Computed values

RPBE//rev-vdW-DF2 run on surface reaction MoO2Br2* + H* ⟶ MoO2Br* + HBr* on the Mo(111) slab (remark: this method puts whole depositions too far uphill) finished: reaction energy at infinite separation of the adsorbed species = 1.67 eV
r2SCAN+rVV10 run on (101) face of α-cristobalite (SiO2) bearing 4.9 chlorine atoms per square nanometer, reaction Cl* + aniline → NHPh* + HCl, 1.63 nm² of surface per supercell (remark: not checked against measurements) finished: reaction energy to the adsorbed products, relative to the separated reactants = -0.21 eV, reaction energy including product desorption, relative to the separated reactants = 0.10 eV, gaseous product desorption energy = 0.31 eV
rev-vdW-DF2 run on dissociation of adsorbed Si2H6 into adsorbed SiH3SiH2 and H on the Si-terminated (111) surface of C54-phase TiSi2 with 8.8 preadsorbed Si atoms per nm², slab area 1.36 × 10⁻¹⁴ cm² per cell (remark: not checked against measurements) finished: reaction energy at infinite separation of the adsorbed species = -0.63 eV
RPBE//rev-vdW-DF2 run on dissociation of adsorbed MoOBr4 into adsorbed MoOBr3 and Br on Mo/Si-terminated tetragonal MoSi2(110) (remark: this method puts whole depositions too far uphill) finished: reaction energy at infinite separation of the adsorbed species = -0.62 eV
rev-vdW-DF2//r2SCAN+rVV10 run on clean Ru(0001) surface, reaction [C4H10O3P]H* + HfCl4 → [C4H10O3P]HfCl3* + HCl at a full inhibitor layer of butylphosphonic acid (bound by BuPO3H2 → PC4H10O3* + ½ H2; 5.7 per nm²), 1.57 nm² of surface per supercell (remark: not checked against measurements; a chelated product may be lower; the reference layer relaxed to a lower form; the separated products may be too high) finished: reaction energy including product desorption, relative to the separated reactants = 1.67 eV
optB88-vdW//rev-vdW-DF2 run on loss of one H atom from adsorbed CH3C(O)CC(CH3)O to the Ir(211) surface, leaving CH3C(O)CC(CH2)O* and H* (remark: not checked against measurements) finished: reaction energy at infinite separation of the adsorbed species = 0.01 eV
rev-vdW-DF2 run on the reaction Rh(CH2CHCH2)* + O* → Rh* + CH2CHCH2O* on Rh(111) (remark: this method puts whole depositions too far uphill) finished: reaction energy at infinite separation of the adsorbed species = 0.88 eV
r2SCAN+rVV10//rev-vdW-DF2 run on *SiF2I2 → *SiF2I + *I on the Ni/Si-terminated NiSi(111) facet (remark: not checked against measurements) finished: reaction energy at infinite separation of the adsorbed species = -1.85 eV
r2SCAN+rVV10//rev-vdW-DF2 run on the reaction NH3* → NH2* + H* on Co(0001) (remark: not checked against measurements) finished: reaction energy at infinite separation of the adsorbed species = -0.19 eV
optB88-vdW//rev-vdW-DF2 run on dissociation of Al(CH3CH(CH2)CH3)3Cl* into Al(CH3CH(CH2)CH3)3* and Cl* on Al/Sc-terminated Al3Sc(111) (remark: this method puts whole depositions too far uphill) finished: reaction energy at infinite separation of the adsorbed species = -0.30 eV
HSE06-D3(BJ)//r2SCAN+rVV10 run on amorphous HfO2 with 6.7 OH per nm², reaction Hthd → thd* + H* (by O-H scission; Hthd = 2,2,6,6-tetramethyl-3,5-heptanedione (enol)), 2.39 nm² cell (remark: not checked against measurements; one patch of a glass that a learned potential made; other bonds change too) finished: reaction energy to the adsorbed products, relative to the separated reactants = -1.86 eV
optB88-vdW//r2SCAN+rVV10 run on bare TiN(100) slab, reaction C5H13O2Si* + H2 → C5H14O2Si + H* at a full inhibitor layer of trimethoxy(propyl)silane (bound by Si(nPr)(OMe)3 → SiC5H13O2* + CH3O*; 1.7 per nm²), 1.78 nm² of surface per supercell (remark: r2SCAN+rVV10 missed its lab check on layers' densities and losses) finished: reaction energy including product desorption, relative to the separated reactants = 2.24 eV
rev-vdW-DF2//r2SCAN+rVV10 run on a-Si3N4 (F: 4.3 nm⁻², NH: 4.3 nm⁻²), reaction N-H* + Ru(tmm)(CO)3 → N-Ru(CO)3(tmm·H)* (Ru(tmm)(CO)3 = tricarbonyl(trimethylenemethane)ruthenium), 1.16 nm² of surface per supercell (remark: not checked against measurements; its edge-sharing tetrahedra may be unusually reactive; one patch of a glass that a learned potential made; the slab has a lower form) finished: reaction energy to the adsorbed products, relative to the separated reactants = -0.27 eV
optB88-vdW//r2SCAN+rVV10 run on amorphous MoO3 with 4.1 OH per nm² (a model of molybdenum's native oxide), reaction BuPO3H2 → O2P(OH)Bu* + H* (by O-H scission; BuPO3H2 = butylphosphonic acid), 1.46 nm² cell (remark: not checked against measurements; one patch of a glass that a learned potential made; the path is probably at a poor site) finished: reaction energy to the adsorbed products, relative to the separated reactants = -1.52 eV
RPBE//rev-vdW-DF2 run on *CH2NC(CH3)NC → *CHNC(CH3)NC + *H on the Co/Si-terminated CoSi(100) facet (remark: not checked against measurements) finished: reaction energy at infinite separation of the adsorbed species = 0.54 eV